Calculations on Ni$_3$Mo$_2$O$_6$ (C2/m) with r2SCAN+U yield a ρ of 6.56 g/cm^3 and an energy above the lowest-energy combination of other phases of 94 meV/atom.
With DFT (r2SCAN), we obtain for ScW$_2$N$_4$ (Pmma) (non-spin-polarized) a ρ of 9.89 g/cm^3, a crystal binding energy relative to isolated atoms of 6.61 eV per atom and a DOS at the Fermi level of 0.307 per eV per atom.
Calculations on TlCuS (P4/nmm) with DFT (r2SCAN) yield a ρ of 7.79 g/cm^3, an energy above the lowest-energy combination of other phases of 22 meV/atom and a crystal binding energy relative to isolated atoms of 3.31 eV per atom.
With DFT (r2SCAN), we obtain for Ba$_4$YN$_3$ (R$\bar{3}$m) a ρ of 4.97 g/cm^3, an energy above the lowest-energy combination of other phases of 99 meV/atom, a crystal binding energy relative to isolated atoms of 4.16 eV per atom and a DOS at the Fermi level of 0.52 per eV per atom.